Formula  Symmetry  System  Functional  Smallest principal electron effective mass (G₀W₀) [m0]  G₀W₀ conduction-band effective mass in the heavy-mass direction [m0]  Assured electron DOS mass m$_{de}$ from one-shot GW [m0]  G₀W₀ conduction-band complexity factor  Assured n-type complexity factor calculated with G0W0
cubic ordered Ga$_{0.25}$Al$_{0.75}$P  P$\bar{4}$3m  start: r²SCAN, carriers: electrons  G0W0 from r2SCAN  0.43  0.43  1.05  3.8  3.8
trigonal Cd$_{3}$TeSe$_{2}$  P3m1  start: r²SCAN, carriers: electrons  G0W0 from r2SCAN  0.10  0.12  0.11  0.9  0.9